Relaxed structures from a DFT study of Li on Al's site in GaAl7N8 (Cm)

They can include metastable forms and reference structures, such as a clean host or a free molecule. Learned potentials proposed many of the starting structures, and made any amorphous part.

A periodic cell (Al55Ga8LiN64, charge -2), relaxed in r2SCAN with forces of up to 0.10 eV/Å left:
128
Lattice="-10.0192 -6.2314 0.0014 10.0192 -6.2314 -0.0014 -0.0004 -6.2314 10.7936" pbc="T T T"
Ga -0.003 -12.463 0.011
Al 0.007 -9.351 0.006
Ga 4.993 -9.354 0.005
Al -5.009 -6.231 0.009
Ga 0.005 -6.231 0.001
N 3.103 -6.231 0
Al 5.008 -6.231 0.002
Al 0.006 -3.111 0.006
Ga 4.993 -3.108 0.005
Al -2.504 -10.896 0.908
N 0.61 -10.87 0.917
Al 2.515 -10.907 0.933
Al -7.504 -7.787 0.935
N -4.382 -7.755 0.918
Al -2.5 -7.791 0.91
N 0.621 -7.821 0.923
Al 2.521 -7.792 0.914
N 5.62 -7.758 0.919
Al 7.515 -7.798 0.906
N -4.382 -4.708 0.917
Al -2.5 -4.672 0.909
Al 2.521 -4.67 0.914
N 5.62 -4.704 0.919
N 0.621 -4.641 0.924
N 0.61 -1.592 0.916
N 3.15 -10.795 2.631
N -6.869 -7.899 2.633
Al 0.017 -14.004 2.713
Al -5 -10.905 2.71
N -1.91 -10.878 2.687
Al 0.017 -10.922 2.714
Al 4.972 -10.909 2.702
Al -5.048 -7.785 2.704
N -1.888 -7.786 2.7
Al 0.01 -7.795 2.705
N 3.118 -7.764 2.707
Al 5.019 -7.789 2.708
N 8.109 -7.817 2.686
N -1.888 -4.677 2.7
Al 0.01 -4.668 2.706
N 3.118 -4.699 2.707
Al -2.429 -12.463 3.596
N 0.423 -12.463 3.599
Li 2.481 -12.465 3.59
Al 2.538 -9.369 3.58
Al 7.508 -9.352 3.59
Al -7.482 -9.326 3.582
N -4.403 -9.349 3.604
Al -2.511 -9.342 3.592
N 0.628 -9.34 3.561
N 5.617 -9.345 3.603
N -4.379 -6.231 3.557
Al -2.5 -6.232 3.597
N 0.596 -6.231 3.598
Al 2.504 -6.231 3.598
N 5.665 -6.231 3.558
N 0.628 -3.122 3.562
Ga 0.006 -15.57 5.391
Ga -4.997 -12.463 5.388
N -1.917 -12.463 5.426
Al 0.019 -12.463 5.376
Ga 4.951 -12.463 5.381
N -6.909 -9.353 5.404
Ga 0.006 -9.355 5.391
Al 5.014 -9.354 5.393
Al -5.005 -9.34 5.395
N -1.951 -9.346 5.398
N 3.11 -9.342 5.402
N 8.068 -9.349 5.397
N -1.893 -6.232 5.399
Al 0.011 -6.231 5.397
N 3.062 -6.232 5.401
N 3.075 -12.463 5.514
Al -2.501 -14.018 6.305
N 0.611 -13.991 6.329
Al 2.515 -14.004 6.292
Al -7.507 -10.898 6.298
N -4.396 -10.87 6.323
Al -2.501 -10.908 6.305
N 0.611 -10.934 6.329
Al 2.515 -10.921 6.292
N 5.632 -10.869 6.321
Al 7.512 -10.91 6.298
N -4.387 -7.824 6.322
Al -2.507 -7.785 6.299
N 0.615 -7.756 6.322
Al 2.512 -7.797 6.297
N 5.623 -7.824 6.322
N 0.615 -4.706 6.322
N -1.901 -14.019 8.105
Al 0.002 -14.019 8.095
N 3.106 -14.041 8.113
N -6.909 -10.908 8.096
Al -5.009 -10.902 8.097
N -1.901 -10.907 8.105
Al 0.002 -10.907 8.094
N 3.106 -10.885 8.113
Al 5.002 -10.903 8.088
N 8.121 -10.91 8.097
Al -5.018 -7.791 8.09
N -1.899 -7.785 8.098
Al 0.002 -7.787 8.097
N 3.111 -7.787 8.094
Al 5.011 -7.793 8.096
Al 0.002 -4.676 8.097
Al -2.495 -15.58 8.995
N 0.583 -15.579 8.994
Al 2.49 -15.584 8.986
Al -7.502 -12.463 9.001
N -4.42 -12.463 8.993
Al -2.515 -12.463 8.992
N 0.626 -12.463 8.956
Al 2.528 -12.463 8.985
N 5.596 -12.463 8.992
Al 7.499 -12.463 8.988
N -4.389 -9.346 8.958
Al -2.495 -9.346 8.995
N 0.583 -9.346 8.994
Al 2.49 -9.342 8.986
N 5.63 -9.348 8.957
N 0.618 -6.231 8.958
N -1.903 -15.575 10.791
N 3.043 -15.574 10.77
N -6.912 -12.463 10.788
N -1.949 -12.463 10.79
N 8.052 -12.463 10.788
N -1.903 -9.351 10.791
N 3.043 -9.351 10.771

A periodic cell (Al55Ga8LiN64, charge +4), relaxed in r2SCAN with forces of up to 0.23 eV/Å left:
128
Lattice="-10.0192 -6.2314 0.0014 10.0192 -6.2314 -0.0014 -0.0004 -6.2314 10.7936" pbc="T T T"
Ga 4.999 -9.345 0.008
N -6.897 -6.237 0.037
Al -4.98 -6.229 0.008
N 8.042 -6.239 0.004
N -1.919 -3.121 0.002
N 3.062 -3.134 0.002
N 3.038 -9.392 0.054
Al -7.655 -7.794 0.57
Al -2.438 -7.803 0.832
Al 2.473 -10.963 0.929
Al -2.546 -10.908 0.885
N 0.613 -10.891 0.937
N -4.37 -7.76 0.903
N 0.585 -7.833 0.937
Al 2.484 -7.8 0.905
N 5.604 -7.761 0.923
Al 7.492 -7.802 0.903
Al -2.503 -4.668 0.901
Al 2.492 -4.702 0.891
N 5.587 -4.71 0.916
N 0.613 -4.647 0.917
N 0.593 -1.601 0.932
N -4.42 -4.709 0.953
Al -0.118 -10.942 2.644
Al -0.033 -13.999 2.716
N -1.974 -10.904 2.677
Al -4.375 -7.782 2.709
N -1.994 -7.815 2.709
Al -0.016 -7.827 2.704
N 3.115 -7.795 2.693
Al 5.026 -7.774 2.696
N 8.086 -7.813 2.689
Al -4.881 -4.681 2.738
Al -0.013 -4.68 2.672
N 3.105 -4.692 2.694
Al 5.021 -4.687 2.695
N -1.893 -4.648 2.697
N 3.11 -11.087 3.023
Al -2.492 -12.483 3.601
N 0.349 -12.451 3.615
N -4.421 -9.357 3.614
Al -2.489 -9.417 3.639
N 0.647 -9.413 3.568
N 5.576 -9.342 3.613
Al 7.499 -9.333 3.597
N 0.561 -6.251 3.597
Al 2.48 -6.267 3.599
N -4.269 -6.201 3.59
Al -2.364 -6.182 3.633
N 5.619 -6.229 3.568
N 0.616 -3.111 3.558
N 3.026 -12.3 3.727
Al 2.55 -9.232 3.677
Al -7.628 -9.641 3.764
Li 1.47 -11.198 4.33
N 3.052 -12.282 5.08
Ga -5.016 -12.451 5.403
N -1.986 -12.465 5.432
Al -0.127 -12.518 5.414
N -1.953 -9.357 5.417
N -6.906 -9.319 5.393
Al -5 -9.344 5.407
Ga -0.019 -9.329 5.431
N 3.111 -9.274 5.443
Al 5.022 -9.311 5.419
N 8.041 -9.336 5.4
Ga 9.976 -9.339 5.419
Ga -4.799 -6.218 5.407
N -1.891 -6.224 5.435
Al 0.017 -6.223 5.425
N 3.034 -6.197 5.396
Al -2.543 -14.016 6.332
N 0.614 -13.978 6.31
Al 2.474 -14.027 6.26
N 0.669 -10.972 6.265
N -4.424 -10.855 6.331
Al -2.539 -10.911 6.329
N 5.614 -10.853 6.33
Al 7.54 -10.889 6.329
N -4.401 -7.817 6.318
Al -2.476 -7.792 6.33
N 0.615 -7.752 6.337
N 5.596 -7.805 6.342
Al 2.505 -7.733 6.347
N 0.62 -4.686 6.325
Al -7.512 -10.899 6.354
Al 2.554 -10.777 6.37
N 3.107 -14.003 8.04
Al 0 -17.133 8.113
Al -5.006 -14.01 8.122
N -1.896 -14.019 8.103
Al 0 -14.02 8.108
Al 5.01 -14.017 8.108
N -6.903 -10.883 8.12
Al -5.004 -10.895 8.116
N -1.89 -10.903 8.093
Al 0.006 -10.918 8.084
N 3.135 -10.916 8.102
Al 5.038 -10.904 8.127
N 8.121 -10.911 8.107
N -1.899 -7.789 8.111
Al -0.003 -7.787 8.118
N 3.108 -7.778 8.135
N 0.627 -12.463 8.949
Al -2.484 -15.579 8.991
N 0.603 -15.574 8.998
Al 2.496 -15.567 9.002
N -4.417 -12.451 9.01
Al -2.507 -12.457 8.983
Al 2.511 -12.474 8.99
N 5.599 -12.466 8.996
Al 7.5 -12.468 8.994
Al -7.5 -12.43 8.982
N 0.601 -9.357 8.991
Al 2.496 -9.361 8.968
N -4.398 -9.339 8.969
Al -2.497 -9.349 8.997
N 5.635 -9.34 8.965
N 0.631 -6.23 8.976
N -1.892 -15.604 10.786
Al 0.011 -15.59 10.787
N -1.953 -12.452 10.786
Ga 0 -12.466 10.78
N 3.089 -12.485 10.79
Al 4.998 -12.476 10.79
Ga 9.965 -12.453 10.785
Al -0.034 -9.38 10.783
Ga 5.02 -9.356 10.79

A periodic cell (Al55Ga8LiN64, charge -1, atomic moments summing to 0.7 μB), relaxed in r2SCAN with forces of up to 0.11 eV/Å left:
128
Lattice="-10.0192 -6.2314 0.0014 10.0192 -6.2314 -0.0014 -0.0004 -6.2314 10.7936" pbc="T T T"
Ga 4.996 -9.351 0.001
N -1.902 -9.347 0.001
Al 0.006 -9.347 0
Al -5.009 -6.231 0.005
Ga 0.001 -6.231 0.002
N 3.105 -6.231 0.001
Al 5.009 -6.231 0.002
Ga 10.014 -6.231 -0.001
N -1.902 -3.116 0.002
Al 0.006 -3.116 0
Ga 4.996 -3.111 0.001
Al -2.502 -10.901 0.905
N 0.612 -10.871 0.911
Al 2.518 -10.904 0.92
Al -7.502 -7.79 0.921
N -4.388 -7.756 0.918
Al -2.504 -7.791 0.907
N 0.616 -7.822 0.924
Al 2.516 -7.79 0.911
N 5.624 -7.757 0.923
Al 7.517 -7.793 0.903
N -4.388 -4.706 0.917
Al -2.504 -4.672 0.908
Al 2.516 -4.673 0.911
N 5.624 -4.705 0.923
N 0.616 -4.64 0.925
N 0.612 -1.591 0.911
N 3.132 -10.796 2.635
N -6.887 -7.899 2.636
Al -5.011 -10.906 2.705
N -1.894 -10.896 2.699
Al 0.021 -10.867 2.684
Al 4.972 -10.904 2.696
Al -5.047 -7.791 2.697
N -1.897 -7.789 2.701
Al 0.002 -7.786 2.704
N 3.112 -7.765 2.705
Al 5.008 -7.789 2.704
N 8.125 -7.8 2.698
N -1.897 -4.675 2.701
Al 0.002 -4.677 2.704
N 3.112 -4.698 2.705
Al 0.021 -1.596 2.684
Al -2.472 -12.463 3.599
N 0.386 -12.463 3.607
Li 2.66 -12.462 3.574
N -4.409 -9.352 3.6
Al 2.533 -9.356 3.585
Al 7.504 -9.354 3.595
Al -7.487 -9.339 3.587
Al -2.515 -9.341 3.596
N 0.625 -9.333 3.567
N 5.611 -9.342 3.599
N -4.399 -6.232 3.556
Al -2.511 -6.232 3.597
N 0.59 -6.232 3.601
Al 2.496 -6.231 3.598
N 5.647 -6.231 3.56
N 0.624 -3.131 3.567
N -1.904 -12.463 5.41
Al 0.018 -12.463 5.445
Ga 4.949 -12.463 5.382
N -6.914 -9.355 5.404
Al 5.01 -9.35 5.394
Al -5.009 -9.344 5.396
N -1.959 -9.345 5.398
Ga -0.004 -9.344 5.398
N 3.106 -9.34 5.402
N 8.061 -9.35 5.397
N -1.905 -6.232 5.397
Al 0 -6.231 5.399
N 3.054 -6.232 5.4
Ga 5.009 -6.231 5.392
Ga -0.004 -3.119 5.398
N 3.046 -12.463 5.516
Al -2.503 -14.022 6.307
N 0.607 -14.002 6.334
Al 2.509 -14.02 6.303
Al -7.512 -10.901 6.302
N -4.395 -10.872 6.321
Al -2.503 -10.904 6.308
N 0.607 -10.924 6.333
Al 2.509 -10.906 6.303
N 5.621 -10.872 6.318
Al 7.506 -10.912 6.299
N -4.399 -7.821 6.319
Al -2.514 -7.783 6.3
N 0.611 -7.754 6.323
Al 2.507 -7.794 6.301
N 5.624 -7.821 6.32
N 0.611 -4.709 6.323
N -1.901 -14.019 8.103
Al -0.001 -14.022 8.105
N 3.105 -14.038 8.112
Al 5 -14.023 8.092
N -6.91 -10.906 8.096
Al -5.01 -10.902 8.099
N -1.901 -10.908 8.103
Al 0 -10.903 8.105
N 3.105 -10.888 8.111
Al 5 -10.903 8.092
N 8.116 -10.91 8.095
N -1.903 -7.785 8.097
Al -0.003 -7.785 8.098
N 3.11 -7.788 8.094
Al 5.01 -7.792 8.097
Al -0.003 -4.677 8.098
Al -2.495 -15.58 8.996
N 0.585 -15.582 8.994
Al 2.492 -15.583 8.987
Al -7.501 -12.463 8.998
N -4.42 -12.463 8.992
Al -2.518 -12.463 8.993
N 0.624 -12.463 8.958
Al 2.525 -12.463 8.988
N 5.595 -12.463 8.993
Al 7.497 -12.463 8.985
N -4.387 -9.345 8.957
Al -2.495 -9.346 8.996
N 0.585 -9.343 8.994
Al 2.492 -9.343 8.987
N 5.632 -9.349 8.955
N 0.619 -6.231 8.957
N 3.046 -15.572 10.772
N -6.913 -12.463 10.789
N -1.953 -12.463 10.791
N 8.055 -12.463 10.787
N 3.046 -9.354 10.772

A periodic cell (Al55Ga8LiN64, charge +1, atomic moments summing to 0.7 μB), relaxed in r2SCAN:
128
Lattice="-10.0192 -6.2314 0.0014 10.0192 -6.2314 -0.0014 -0.0004 -6.2314 10.7936" pbc="T T T"
Ga -0.037 -12.434 0.006
Ga -4.991 -9.345 0.013
N -6.908 -6.211 0.005
Al -4.991 -6.221 0.018
N -1.963 -6.239 0
Ga -0.007 -6.238 -0.001
Al -0.017 -3.136 -0.001
N 3.061 -3.107 0.011
Al -7.619 -7.755 0.636
Al -2.516 -10.9 0.903
N 0.604 -10.86 0.908
Al 2.506 -10.853 0.908
Al -2.506 -7.792 0.918
N 0.619 -7.819 0.913
Al 2.515 -7.776 0.893
N 5.613 -7.756 0.909
Al 7.501 -7.8 0.903
N -4.375 -4.693 0.898
Al -2.494 -4.666 0.903
Al 2.509 -4.68 0.918
N 5.608 -4.708 0.917
N 0.625 -4.642 0.916
N 0.61 -1.593 0.932
N -4.44 -7.755 0.975
N 3.173 -10.762 2.602
Al -0.012 -14.003 2.73
Al -4.984 -10.901 2.71
N -1.924 -10.883 2.681
Al -0.018 -10.906 2.695
Al 5.003 -10.871 2.672
N -1.885 -7.795 2.702
Al 0.016 -7.789 2.691
Al 5.019 -7.776 2.694
N 8.108 -7.814 2.681
N 3.116 -7.736 2.685
Al 0.024 -4.659 2.696
N -1.856 -4.648 2.684
N 3.122 -4.628 2.709
Al -4.88 -7.733 2.802
Li 2.303 -12.209 3.431
N 0.629 -9.341 3.548
Al 2.532 -9.333 3.535
N -4.265 -6.154 3.523
Al -2.445 -12.465 3.592
N 0.425 -12.449 3.586
N -4.394 -9.353 3.623
Al -2.494 -9.355 3.596
N 5.616 -9.328 3.593
Al 7.505 -9.349 3.58
N -6.67 -7.67 3.578
Al -2.41 -6.204 3.579
N 0.597 -6.223 3.597
Al 2.504 -6.219 3.592
N 5.654 -6.226 3.559
N 0.645 -3.108 3.571
Al -7.512 -9.415 3.749
N -6.725 -6.978 4.808
Ga -4.91 -6.272 5.305
N -1.918 -12.484 5.421
Al -0.013 -12.494 5.357
Al -5 -9.402 5.423
N -1.946 -9.375 5.401
Ga -0.011 -9.356 5.362
N 3.114 -9.352 5.372
Al 5.029 -9.36 5.372
N 8.049 -9.369 5.394
N -1.891 -6.252 5.401
Al 0.008 -6.255 5.398
N 3.062 -6.279 5.39
Ga 5.024 -6.253 5.388
Ga -0.026 -3.147 5.402
N -6.901 -9.543 5.496
Al 2.482 -14.208 6.259
Al -2.515 -14.034 6.304
N 0.621 -14.007 6.304
N 0.629 -10.971 6.31
N -4.382 -10.912 6.34
Al -2.502 -10.936 6.309
N 5.585 -10.914 6.293
Al 7.513 -10.934 6.294
N 5.612 -7.851 6.324
N -4.38 -7.847 6.305
Al -2.486 -7.811 6.3
N 0.621 -7.788 6.323
Al 2.51 -7.793 6.296
N 0.6 -4.741 6.334
Al -7.529 -11.016 6.357
Al 2.42 -10.669 6.406
N 3.108 -14.016 8.026
N -1.905 -14.029 8.094
Al -0.008 -14.03 8.085
N -6.905 -10.93 8.125
Al -5.003 -10.922 8.108
N -1.896 -10.921 8.102
Al -0.014 -10.931 8.108
N 3.116 -10.918 8.08
Al 5.029 -10.924 8.088
N 8.098 -10.923 8.093
Al -5.004 -7.802 8.075
N -1.897 -7.798 8.095
Al -0.003 -7.803 8.099
N 3.103 -7.811 8.103
Al 5.013 -7.802 8.099
Al -0.02 -4.692 8.103
N -4.39 -9.353 8.942
Al -2.495 -15.586 8.991
N 0.582 -15.588 8.976
Al 2.487 -15.581 8.961
Al -7.507 -12.461 8.985
N -4.421 -12.485 9.008
Al -2.516 -12.478 8.992
N 0.621 -12.479 8.951
Al 2.509 -12.49 8.976
N 5.591 -12.478 8.981
Al 7.496 -12.48 8.985
Al -2.498 -9.356 8.987
N 0.603 -9.366 8.994
Al 2.497 -9.359 8.993
N 5.62 -9.362 8.958
N 0.619 -6.251 8.968
N 3.046 -15.546 10.738
N -1.922 -15.573 10.791
Al -0.005 -15.57 10.785
Ga 4.995 -15.576 10.779
Al 5.008 -12.467 10.785
N 8.045 -12.467 10.787
N 3.102 -12.445 10.772
N -1.902 -9.345 10.783

A periodic cell (Al55Ga8LiN64, charge +3, atomic moments summing to 0.7 μB), relaxed in r2SCAN:
128
Lattice="-10.0192 -6.2314 0.0014 10.0192 -6.2314 -0.0014 -0.0004 -6.2314 10.7936" pbc="T T T"
Ga 4.993 -9.352 0.012
N -6.902 -6.236 0.036
Al -4.985 -6.223 0.014
N 8.036 -6.239 0.005
N -1.92 -3.123 0.002
N 3.056 -3.134 0.001
Ga 5.016 -3.121 0.001
N 3.032 -9.398 0.054
Al -7.656 -7.792 0.577
Al -2.446 -7.801 0.848
Al -2.553 -10.905 0.886
N 0.604 -10.891 0.941
N -4.38 -7.757 0.915
N 0.587 -7.834 0.939
Al 2.487 -7.806 0.907
N 5.598 -7.762 0.922
Al 7.485 -7.806 0.903
Al -2.505 -4.669 0.91
Al 2.493 -4.705 0.894
N 5.58 -4.709 0.915
N 0.614 -4.648 0.919
N 0.591 -1.602 0.935
Al 2.476 -10.967 0.972
N -4.411 -4.709 0.955
Al -0.048 -13.999 2.72
N -1.995 -10.886 2.673
Al -0.133 -10.932 2.656
Al -4.427 -7.757 2.726
N -1.983 -7.807 2.713
Al -0.013 -7.827 2.711
N 3.117 -7.807 2.696
Al 5.033 -7.78 2.703
N 8.073 -7.826 2.682
Al -4.922 -4.682 2.745
N -1.882 -4.651 2.701
Al -0.008 -4.681 2.678
N 3.107 -4.696 2.697
Al 5.027 -4.687 2.7
N 3.146 -11.071 2.939
Al -2.462 -12.482 3.603
N 0.253 -12.449 3.62
N 3.05 -12.403 3.649
Al -2.5 -9.399 3.638
N 0.64 -9.412 3.565
N -4.435 -9.345 3.615
N 5.587 -9.342 3.616
Al 7.493 -9.34 3.599
N 0.572 -6.251 3.598
Al 2.487 -6.279 3.602
N -4.257 -6.186 3.604
Al -2.373 -6.179 3.643
N 5.63 -6.228 3.568
N 0.621 -3.109 3.557
Al 2.55 -9.281 3.652
Al -7.623 -9.637 3.766
Li 1.558 -11.345 4.253
N 3.109 -12.349 5.133
Ga -5.008 -12.455 5.402
Al -0.142 -12.51 5.42
N -1.956 -9.356 5.417
N -6.909 -9.324 5.399
Al -5.003 -9.332 5.416
Ga -0.012 -9.345 5.421
N 3.109 -9.307 5.428
Al 5.024 -9.329 5.418
N 8.046 -9.339 5.402
Ga 9.98 -9.338 5.422
Ga -4.904 -6.209 5.404
N -1.872 -6.225 5.437
Al 0.025 -6.229 5.427
N 3.039 -6.209 5.398
N -2.005 -12.466 5.45
Al 2.477 -13.994 6.232
Al -2.549 -14.022 6.335
N 0.606 -13.978 6.312
N 0.656 -10.976 6.271
N -4.431 -10.852 6.333
Al -2.545 -10.906 6.332
N 5.629 -10.856 6.337
Al 7.532 -10.898 6.326
Al 2.549 -10.831 6.341
N -4.395 -7.808 6.319
Al -2.486 -7.784 6.324
N 0.62 -7.763 6.335
Al 2.509 -7.759 6.335
N 5.589 -7.813 6.344
N 0.625 -4.69 6.327
Al -7.507 -10.902 6.352
N 3.102 -14.006 8.036
Al 0 -17.135 8.112
Al -5.01 -14.014 8.123
N -1.9 -14.02 8.107
Al -0.001 -14.023 8.104
Al 5.007 -14.017 8.1
N -6.905 -10.887 8.122
Al -5.007 -10.895 8.118
N -1.896 -10.903 8.099
Al 0.003 -10.919 8.081
N 3.131 -10.922 8.092
Al 5.037 -10.905 8.117
N 8.123 -10.912 8.11
N -1.899 -7.79 8.11
Al -0.003 -7.79 8.113
N 3.105 -7.784 8.132
Al -2.487 -15.581 8.993
N 0.599 -15.576 9
Al 2.494 -15.568 9.002
N -4.422 -12.453 9.013
Al -2.511 -12.458 8.987
N 0.623 -12.465 8.951
Al 2.51 -12.478 8.985
N 5.596 -12.466 8.997
Al 7.498 -12.47 8.993
Al -7.502 -12.434 8.985
N 0.599 -9.36 8.993
Al 2.494 -9.369 8.96
N -4.402 -9.339 8.971
Al -2.501 -9.347 8.998
N 5.631 -9.342 8.97
N 0.628 -6.234 8.977
N -1.898 -15.599 10.789
Al 0.009 -15.594 10.791
N -1.954 -12.454 10.79
Ga -0.001 -12.469 10.784
N 3.085 -12.487 10.789
Al 4.994 -12.478 10.788
Ga 9.963 -12.45 10.791
Al -0.035 -9.38 10.785

A periodic cell (Al27Ga4LiN32, charge +3, atomic moments summing to 0.6 μB), relaxed in r2SCAN with forces of up to 0.21 eV/Å left:
64
Lattice="-5.0094 -6.2314 -5.3961 5.0094 -6.2314 5.3961 -5.0098 -6.2314 5.3975" pbc="T T T"
Al -5.052 -7.774 -2.687
Li -2.85 -5.863 -1.929
Al -2.495 -3.106 -1.859
N -4.4 -9.334 -1.841
N -4.68 -6.223 -1.794
Al -2.591 -9.548 -1.627
N -1.705 -7.063 -0.74
Al -5.022 -12.442 -0.009
Ga -0.034 -12.425 -0.005
Ga -5.055 -9.355 0.012
Al 0.007 -9.396 0.029
N -6.975 -9.333 -0.004
N -1.92 -3.102 -0.03
N -1.906 -9.493 0.078
Al -7.507 -10.891 0.934
N -4.408 -10.935 0.907
N 0.623 -10.887 0.923
N 0.591 -7.828 0.901
N -4.39 -7.748 0.913
N 0.587 -4.624 0.913
N 0.587 -1.588 0.926
Al -2.537 -10.992 0.957
Al -2.585 -8.051 0.992
Al -2.641 -4.335 1.066
N -6.854 -10.794 2.639
N -1.974 -14.058 2.663
Al -4.639 -13.966 2.718
Al -5.024 -10.867 2.691
N -1.901 -10.861 2.689
Al -0.023 -10.885 2.691
Al -5.028 -7.768 2.713
N -1.908 -7.769 2.676
Al -0.003 -7.77 2.694
Al -0.004 -4.672 2.693
N -1.902 -4.644 2.689
N -4.244 -12.387 3.529
N 0.611 -9.322 3.545
Al -2.516 -6.197 3.539
N -4.43 -15.572 3.607
Al -2.502 -15.57 3.642
N -6.658 -13.865 3.607
Al -2.315 -12.425 3.593
Al -2.526 -9.367 3.565
N -4.406 -9.309 3.601
N -4.398 -6.209 3.558
N 0.574 -6.216 3.586
Al 2.475 -6.243 3.58
Al -0.048 -12.468 5.392
Ga -4.605 -12.45 5.353
Al -5.036 -9.349 5.367
N -1.96 -9.331 5.39
Ga -0.021 -9.325 5.35
N -1.917 -6.207 5.355
N 3.043 -6.238 5.371
N -1.967 -12.442 5.459
Al -2.659 -7.751 5.923
Al 2.508 -7.758 6.25
Al -2.483 -14.035 6.33
Al -2.501 -10.864 6.331
N 0.598 -10.931 6.308
N 0.588 -7.753 6.304
N -1.905 -13.983 8.098
N -1.91 -10.872 8.11
Al -0.027 -10.901 8.109

A periodic cell (Al55Ga8LiN64, charge +3, atomic moments summing to 0.6 μB), relaxed in r2SCAN with forces of up to 0.13 eV/Å left:
128
Lattice="-10.0192 -6.2314 0.0014 10.0192 -6.2314 -0.0014 -0.0004 -6.2314 10.7936" pbc="T T T"
Ga -0.039 -12.429 0.012
Ga -4.987 -9.353 0.006
Al 0.006 -9.345 0.001
Ga 5.002 -9.342 0.001
N -6.9 -6.211 0.011
Al -4.985 -6.211 0.01
Ga 0.002 -6.234 0.002
Al 5.011 -6.237 0.002
N 8.048 -6.234 0.004
Al -0.023 -3.137 0.006
N 3.071 -3.116 0.016
Al -7.642 -7.763 0.566
Al -2.515 -10.901 0.905
N 0.609 -10.866 0.925
Al 2.508 -10.861 0.921
N -4.399 -7.753 0.928
Al -2.464 -7.792 0.875
N 0.609 -7.819 0.925
Al 2.51 -7.78 0.904
N 5.614 -7.755 0.921
Al 7.5 -7.796 0.91
N -4.373 -4.697 0.912
Al -2.493 -4.659 0.9
Al 2.506 -4.688 0.911
N 5.609 -4.704 0.924
N 0.627 -4.639 0.92
N 0.61 -1.592 0.94
N 3.177 -10.772 2.624
Al -0.024 -13.999 2.726
N -1.936 -10.889 2.692
Al -0.034 -10.906 2.699
Al 5.004 -10.852 2.675
Al -4.621 -7.752 2.73
N -1.938 -7.796 2.704
Al -0.002 -7.796 2.693
N 3.11 -7.753 2.695
Al 5.015 -7.777 2.701
N 8.108 -7.807 2.69
Al 0.014 -4.66 2.685
N 3.119 -4.673 2.708
Al 5.03 -4.692 2.702
N -1.859 -4.632 2.688
Li 2.226 -12.097 3.432
Al 2.521 -9.331 3.547
N -4.275 -6.153 3.535
Al -2.458 -12.471 3.603
N 0.429 -12.453 3.602
Al -2.481 -9.375 3.614
N -4.428 -9.347 3.629
N 0.611 -9.344 3.557
N 5.614 -9.328 3.606
Al 7.501 -9.334 3.587
N -6.66 -7.668 3.625
Al 2.484 -6.26 3.596
Al -2.377 -6.178 3.573
N 0.567 -6.225 3.605
N 5.646 -6.226 3.57
N 0.649 -3.103 3.572
Al -7.564 -9.576 3.774
N -6.737 -7.083 4.669
N -1.922 -12.477 5.428
Al -0.029 -12.48 5.373
Al -4.989 -9.42 5.441
N -1.96 -9.373 5.411
Ga -0.018 -9.352 5.371
Ga 9.984 -9.365 5.406
N 3.107 -9.344 5.383
Al 5.022 -9.337 5.379
N 8.058 -9.346 5.398
N 3.051 -6.267 5.391
Ga 5.018 -6.252 5.394
Ga -4.606 -6.224 5.374
N -1.937 -6.238 5.416
Al -0.006 -6.247 5.41
N -6.902 -9.524 5.496
Al -2.522 -14.019 6.316
N 0.629 -13.993 6.313
N 0.623 -10.965 6.32
N -4.387 -10.91 6.348
Al -2.505 -10.939 6.326
N 5.616 -10.865 6.326
Al 7.554 -10.883 6.332
N -4.406 -7.846 6.313
Al -2.462 -7.825 6.33
N 0.605 -7.779 6.328
Al 2.5 -7.778 6.307
N 5.608 -7.839 6.331
N 0.594 -4.726 6.336
Al 2.433 -14.299 6.392
Al -7.533 -11.025 6.376
Al 2.393 -10.601 6.467
Al -5.004 -14.026 8.108
N -1.903 -14.023 8.1
Al -0.016 -14.021 8.112
N 3.117 -14.022 8.068
N -6.904 -10.918 8.13
Al -5 -10.919 8.121
N -1.899 -10.912 8.109
Al -0.022 -10.925 8.125
N 3.124 -10.914 8.101
Al 5.032 -10.911 8.115
N 8.114 -10.915 8.113
Al 10.011 -10.916 8.12
Al -5.001 -7.795 8.113
N -1.899 -7.794 8.11
Al 0 -7.797 8.115
N 3.102 -7.806 8.109
Al -2.489 -15.579 9
N 0.593 -15.58 8.986
Al 2.49 -15.594 9.008
Al -7.503 -12.454 8.987
N -4.418 -12.477 9.009
Al -2.514 -12.469 8.995
N 0.626 -12.472 8.955
Al 2.507 -12.48 8.998
N 5.596 -12.469 8.989
Al 7.502 -12.472 9
Al -2.499 -9.354 9.003
N 0.606 -9.361 9.003
Al 2.5 -9.356 9.004
N 5.628 -9.352 8.964
N -4.39 -9.349 8.952
N 0.625 -6.245 8.977
N -1.905 -15.582 10.793
N 3.052 -15.554 10.768
N -1.95 -12.457 10.792
N 3.104 -12.453 10.784
N -1.903 -9.339 10.792
